{"compound": "monoclinic ZrO2(-111) hydroxylated to 4.5 bridged OH groups/nm²", "system": "surface O atom (bonded to Zr, and to Zr of the adsorbate; accepting an H bond from O; 0.4 Å above the adsorbate-free surface's top heavy atom) beside the adsorbed product of the step O-Zr(C5H5)(NMe2)2* → O-ZrH(C5H5)(NMe2)* + MeN=CH2 (earlier: ZrCp(NMe2)3 binds at O-H and loses NMe2 as HNMe2), areal coverage of 0.75 per square nanometer", "method": "r²SCAN ΔSCF on r²SCAN+rVV10 geometries", "remark": "its lab check passed, but had no case like this; the product may have lower forms", "O 1s binding energy (referenced to the vacuum level of the adsorbate-free surface, calibrated to one measured line) [eV]": 534.27, "O 1s BE shift from the substrate signal [eV]": -0.39, "initial-state contribution to the O 1s core-level shift relative to the substrate peak [eV]": -0.30, "final-state (screening) contribution to the O 1s binding energy shift from the substrate line [eV]": -0.09}
{"compound": "hydroxylated wurtzite ZnO(0001), with 5.6 bridging OH per nm²", "system": "surface O atom (bonded to H and Zn, and to Si of the adsorbate; donating an H bond to O; 0.5 Å above the adsorbate-free surface's top heavy atom) beside reacted SiH2I2 (split into SiH2 (on O) and 2 × I (on Zn)), coverage 0.92 per nm²", "method": "HSE06 ΔSCF on r²SCAN+rVV10 geometries", "remark": "its lab check passed, but had no case like this; the slab has an unscreened polarization field; the slab's own field lowers the top's lines by roughly 0.2 eV against the substrate's; other products may be lower", "O 1s binding energy (referenced to the vacuum level of the adsorbate-free surface, calibrated to one measured line) [eV]": 535.47, "O 1s BE shift from the substrate signal [eV]": 2.36}